Formula  Case  Method  Remark  Energy change on dissociation at 0 K [eV]
gas-phase dissociation Mo(cod)(CO)3⁻ → Mo(cod)(CO)2⁻ + CO  cod: 1,5-cyclooctadiene  ωB97M-V//ωB97X-D3(BJ)  not checked against measurements  2.09
gas-phase fragmentation of the CrOCl4⁻ anion to CrCl4⁻ and atomic oxygen  -  ωB97M-V//ωB97X-D3(BJ)  not checked against measurements; far from the other functionals  2.80
gas-phase dissociation Si(OH)(OtBu)⁺ → Si(OtBu) + OH⁺  -  ωB97M-V//ωB97X-D3(BJ)  not checked against measurements  9.89
the gas-phase dissociation SiH2(NCMe)⁺ → SiH2⁺ + MeCN  NCMe: acetonitrile  ωB97M-V//ωB97X-D3(BJ)  not checked against measurements  3.12
gas-phase dissociation SiF3(OPh)⁻ → SiF2(OPh)⁻ + F  -  ωB97M-V//ωB97X-D3(BJ)  not checked against measurements; the ion is at best metastable  4.11
gas-phase dissociation Ti(MeCp)Cl3⁺ → Ti(MeCp)Cl2 + Cl⁺  -  ωB97M-V//ωB97X-D3(BJ)  not checked against measurements  7.43
gas-phase dissociation AcOtBu⁺ → (CH3)3COCO + CH3⁺  parent molecule: tert-butyl acetate  ωB97M-V//ωB97X-D3(BJ)  not checked against measurements  4.19
the gas-phase dissociation PMe3⁺ → PMe2 + CH3⁺  -  ωB97M-V//ωB97X-D3(BJ)  not checked against measurements  5.10
gas-phase dissociation Pd(hfac)2⁻ → Pd(hfac) + hfac⁻  hfac: hexafluoroacetylacetonato  ωB97M-V//ωB97X-D3(BJ)  not checked against measurements  2.20
gas-phase fragmentation of the TiF2Cl⁻ anion to TiF2⁻ and atomic chlorine  -  ωB97M-V//ωB97X-D3(BJ)  not checked against measurements; a ground state's spin is unsure  5.13
the gas-phase dissociation YI3⁻ → YI2⁻ + I  -  ωB97M-V//ωB97X-D3(BJ)  not checked against measurements  3.86
gas-phase fragmentation of the RuOF⁻ anion to RuO⁻ and atomic fluorine  -  ωB97M-V//ωB97X-D3(BJ)  not checked against measurements; a ground state's spin is unsure  5.42
gas-phase dissociation Mo(PhEt)(CO)2⁺ → Mo(CO)2 + PhEt⁺  PhEt: ethylbenzene  ωB97M-V//ωB97X-D3(BJ)  not checked against measurements; a ground state's spin is unsure  5.17
the gas-phase dissociation SiFCl2Br⁻ → SiFCl2⁻ + Br  -  ωB97M-V//ωB97X-D3(BJ)  not checked against measurements  1.91
unimolecular decomposition BBr3(CO)⁻ → CO + BBr3⁻ in vacuum  -  ωB97M-V//ωB97X-D3(BJ)  not checked against measurements  1.06
dissociation of gas-phase AsOCl3⁺ into AsCl3⁺ and O  -  ωB97M-V//ωB97X-D3(BJ)  not checked against measurements  2.67
gas-phase dissociation ZrCl2(OMe)2⁻ → ZrCl2(OMe) + OCH3⁻  -  ωB97M-V//ωB97X-D3(BJ)  not checked against measurements  3.90
gas-phase dissociation InCl3(thf)⁺ → InCl2(thf) + Cl⁺  thf: tetrahydrofuran  ωB97M-V//ωB97X-D3(BJ)  not checked against measurements  7.05
the gas-phase dissociation NbOF3⁺ → NbOF2⁺ + F  -  ωB97M-V//ωB97X-D3(BJ)  not checked against measurements  2.89
gas-phase dissociation ScCl3(SMe2)⁻ → ScCl3⁻ + Me2S  -  ωB97M-V//ωB97X-D3(BJ)  not checked against measurements  0.31
dissociation of gas-phase BaO⁺ into Ba⁺ and O  -  ωB97M-V//ωB97X-D3(BJ)  not checked against measurements  4.27
the gas-phase dissociation Co(OAc)2⁺ → Co(OAc)⁺ + OAc  -  ωB97M-V//ωB97X-D3(BJ)  not checked against measurements  3.34
the gas-phase dissociation SO2(OH)⁺ → SO2 + OH⁺  -  ωB97M-V//ωB97X-D3(BJ)  not checked against measurements  4.55
dissociation of gas-phase SnF(OH)2⁺ into Sn(OH)2⁺ and F  -  ωB97M-V//ωB97X-D3(BJ)  not checked against measurements  3.65
the gas-phase dissociation iPrOH⁺ → OiPr + H⁺  parent molecule: isopropanol  ωB97M-V//ωB97X-D3(BJ)  not checked against measurements  8.04
gas-phase fragmentation of the TaCl2Br2⁻ anion to TaClBr2⁻ and atomic chlorine  -  ωB97M-V//ωB97X-D3(BJ)  not checked against measurements  4.92
gas-phase dissociation In(EtCp)Me2⁺ (rearranged) → InMe2 + EtCp⁺  -  ωB97M-V//ωB97X-D3(BJ)  not checked against measurements; a ground state's spin is unsure  3.35
unimolecular decomposition ZrF(NH2)⁻ → NH2 + ZrF⁻ in vacuum  -  ωB97M-V//ωB97X-D3(BJ)  not checked against measurements  4.24
gas-phase dissociation GaH(NEtMe)⁺ → Ga(NEtMe)⁺ + H  -  ωB97M-V//ωB97X-D3(BJ)  not checked against measurements  2.29
F⁺ elimination from FSO3H⁺ in vacuum to yield SO2(OH)  parent molecule: fluorosulfonic acid  ωB97M-V//ωB97X-D3(BJ)  not checked against measurements  9.93
gas-phase dissociation n-C4F9⁻ → 1-C4F8 + F⁻  parent molecule: nonafluorobutyl radical  ωB97M-V//ωB97X-D3(BJ)  not checked against measurements  1.25
the gas-phase dissociation CoOF2⁻ → CoF2⁻ + O  -  ωB97M-V//ωB97X-D3(BJ)  not checked against measurements; unsure, as CCSD(T) disagrees  3.90